DFT results

P-3m1 MgBr2(0001) on P3121 Se(10-10); r2SCAN+rVV10; work of separation 0.197 J/m²; shortest distance across 3.56 Å; interface dipole -0.0730 eV
Pd(111) on Sr-ended SrHfO3(010) (orthorhombic perovskite structure); r2SCAN+rVV10 with HSE06 band edges; electron barrier 3.14 eV
fcc Au(100) on cubic SrSe(100); r2SCAN+rVV10; shortest distance across 2.68 Å; interface dipole 1.85 eV
cubic FeCo(110) on cubic CdF2(110); r2SCAN+rVV10 (remark: this method failed a lab check: work of separation); work of separation 1.66 J/m²